Computed values

a-In-Ga-O (cation ratio In:Ga = 1:1), hydroxyl's O at interstitial H (charge -1; with two electrons trapped on metals); HSE06 ΔSCF on r2SCAN geometries (remark: a learned potential made the glass; without the cell's charged background, about 0.2 eV higher per unit of positive charge; some sites may ionize in a larger cell; some sites aren't minima in HSE06; most sites include a lasting rearrangement of the glass; most sites are probably less stable than at charge +1); core-level O 1s binding-energy shift (relative to its element's mean in the defect-free film, mean over the 3 sites where it's bonded to 1 In and 2 Ga) 1.13 eV
amorphous In-Zn oxide (In:Zn = 1:3), O atom (neighbours Zn at 1.93 Å (which has 4 O), Zn at 2.03 Å (4 O), Zn at 2.11 Å (4 O), In at 2.15 Å (5 O); 2.37 Å from the defect) at an O vacancy holding one H (charge -1; as H on metal; the missing O was bonded to 1 In and 3 Zn; nearest metals Zn at 1.5 Å, Zn at 2.0 Å, Zn at 2.1 Å, In at 2.1 Å and In at 3.5 Å); HSE06 ΔSCF on r2SCAN geometries (remark: not checked against measurements; a learned potential made the glass; it may ionize in a larger cell; metals trap two of the electrons, and in HSE06 such forms are almost never as stable as charge +1; without the cell's charged background, about 0.2 eV higher per unit of positive charge); core-level O 1s binding-energy shift (relative to its element's mean in the defect-free film) -0.32 eV
amorphous Ga-Zn oxide (Ga:Zn = 1:2), O atom (neighbours Zn at 1.94 Å (which has 4 O), Zn at 1.99 Å (4 O), Zn at 2.00 Å (4 O), Zn at 2.00 Å (4 O)), defect-free, quenched sample 2; LAK ΔSCF on r2SCAN geometries (remark: not checked against measurements; a learned potential made the glass); core-level O 1s binding-energy shift (relative to its element's mean in the defect-free film) -0.02 eV
In-Ga-Zn oxide (amorphous, 1:1:2 metal atomic ratio), O atom (of a hydroxyl; neighbours Zn at 2.03 Å (which has 4 O), Zn at 2.11 Å (5 O), In at 2.18 Å (6 O); H at 0.983 Å; 0.98 Å from the defect) at interstitial H (charge +1; as a hydroxyl; nearest metals In at 2.5 Å, Zn at 2.5 Å, Zn at 2.5 Å, Ga at 2.9 Å and In at 3.2 Å); HSE06 ΔSCF on r2SCAN geometries (remark: a learned potential made the glass; without the cell's charged background, about 0.2 eV higher per unit of positive charge); core-level O 1s binding-energy shift (relative to its element's mean in the defect-free film) 1.92 eV